BeGaAlSbAsTe (P3m1) | r2SCAN+rVV10 | signed distance to the hull of all other phases (positive above): 61 meV atom⁻¹
MgZnAl2As2Te2 (P-421m) | DFT (r2SCAN) | signed distance to the hull of all other phases (positive above): 68 meV atom⁻¹ | crystal binding energy relative to isolated atoms: 3.23 eV atom⁻¹
Bi2HgO4 (P21/c) | r2SCAN+rVV10 | signed distance to the hull of all other phases (positive above): 48 meV atom⁻¹
CsZr18Se4S12 (Cmm2) | DFT (r2SCAN) | signed distance to the hull of all other phases (positive above): 30 meV atom⁻¹ | crystal binding energy relative to isolated atoms: 5.87 eV atom⁻¹ | D(E_F): 0.24 per eV per atom
Na2CaMg(PO4)2 (P21/c) | DFT (r2SCAN) | signed distance to the hull of all other phases (positive above): -5 meV atom⁻¹
TlHf4Te5 (P-6m2) | r2SCAN+rVV10 (remark: with spin-orbit coupling) | signed distance to the hull of all other phases (positive above): 37 meV atom⁻¹
Na2ZrCl6 (P42/mnm) | r2SCAN+rVV10 | signed distance to the hull of all other phases (positive above): 7 meV atom⁻¹
K4Ta2Se9 (P-1) | DFT (r2SCAN) | signed distance to the hull of all other phases (positive above): 20 meV atom⁻¹
Na4Ag4GaAl7O16 (P1) | hybrid DFT (HSE06) | signed distance to the hull of all other phases (positive above): 23 meV atom⁻¹
Ta10As3Se2 (Cmme) | r2SCAN+rVV10 (remark: with spin-orbit coupling) | signed distance to the hull of all other phases (positive above): 53 meV atom⁻¹
KHf2N3 (I4/mmm) | DFT (r2SCAN) | signed distance to the hull of all other phases (positive above): 10 meV atom⁻¹
TiTa6V12WS38 (P3) | DFT (r2SCAN) | signed distance to the hull of all other phases (positive above): 35 meV atom⁻¹ | D(E_F): 0.00 per eV per atom
Cs6Pb5InBr18 (P-1) | r2SCAN+rVV10 | signed distance to the hull of all other phases (positive above): 21 meV atom⁻¹
Na3Bi2O6 (P2/c) | DFT (r2SCAN) | signed distance to the hull of all other phases (positive above): 36 meV atom⁻¹
V5W4S (Cmcm) | DFT (r2SCAN) | signed distance to the hull of all other phases (positive above): 44 meV atom⁻¹ | D(E_F): 0.60 per eV per atom
KPtGa4Ge2 (P4/mmm) | r2SCAN+rVV10 | signed distance to the hull of all other phases (positive above): 40 meV atom⁻¹ | D(E_F): 0.26 per eV per atom